r2SCAN run on Ba₄SeS₂Te (Pmmm), +1.5% uniaxial strain along [001] (remark: without LO-TO splitting) finished: top optical phonon = 194 cm⁻¹